Simulation summary

[HSE06] MnFeAu4Pd3 in P-1, #2, P-1 ordered phase, 67% dissimilar pairs: average DOS within approximately ±0.4 eV of the Fermi level = 0.294 states/eV per atom, spin polarization near the Fermi level = -17.61 %, largest on-site spin moment = 4.516 μ_B
[HSE06] RbPrSe2 in R-3m: largest on-site spin moment = 1.989 μ_B
[B3LYP] CuAsSeTe in R-3m, #166: theoretical direct band gap = 1.304 eV
[PET-OMat-S (machine-learned potential)] Ta2Mo4C3 in C2/m, #12, C2/m ordered phase, 50% dissimilar pairs: G_VRH = 124.2 GPa, E_VRH = 320.3 GPa, Poisson's ratio νH in the Hill approximation = 0.289, speed of sound (longitudinal, polycrystalline) = 6.154 km/s, speed of sound (shear waves, polycrystal) = 3.352 km/s, Debye temperature derived from elastic moduli = 472.9 K
[PBEsol] CrCo3Te4 in P-43m, #215: average volume per atom = 21 A^3/atom
[SCAN] Mg2CuAlS4 in I-42m, #121 (remark: doubtful): hole effective mass (harmonic mean over directions) = 1.804 m₀
[optPBE-vdW] B4P2AsSb in P3m1, #156: average volume per atom = 14 A^3/atom
[SG4] MAX-phase Ta2GaC, at p = 4 GPa: theoretical Eg = 0.0 eV
[PBEsol] Sc2MnNi in P4/mmm, #123: speed of sound (longitudinal, polycrystalline) = 5.324 km/s, speed of sound (shear waves, polycrystal) = 2.987 km/s, Debye temperature derived from elastic moduli = 397.1 K
[rVV10] SbS in F-43m, #216: average DOS within approximately ±0.2 eV of the Fermi level = 0.709 states/eV per atom, average electron speed at the Fermi level = 6.194 10⁵ m/s, ΔE (vs. P-3m1 phase) = 478.2 meV per atom
[HISS] Au7AgCuSn3 in Imm2, #44, +2.4% [010] uniaxial strain: theoretical Eg = 0.0 eV
[HSE06+D3] C2H4N2S2 in P21/c, #14: theoretical direct band gap = 3.288 eV
[r2SCAN] CoPd3Pt3 in R3m, #160: crystallographic density Dx = 15.64 g cm⁻³, nearest-neighbor distance averaged over all atoms = 2.681 Å, cell parameter a = 2.737 Å, unit-cell parameter c = 47.32 Å, average distance from the Pt site to its 12 nearest neighbors = 2.743 Å
[MS0] BaCo2Ge2 in I4/mmm, #139 (remark: doubtful: it includes the strain energy of another functional's geometry): formation energy from the elements = -0.4 eV per atom
[r2SCAN] HgCoS2 in P63/mmc, #194, lattice parameters set to AuCoS2 values: average DOS within approximately ±0.2 eV of the Fermi level = 0.485 states/eV per atom
[vdW-DF] NiAl3 in Pmmm, +0.8% biaxial strain in the (001) plane: average DOS within approximately ±0.2 eV of the Fermi level = 0.440 states/eV per atom, average electron speed at the Fermi level = 7.371 10⁵ m/s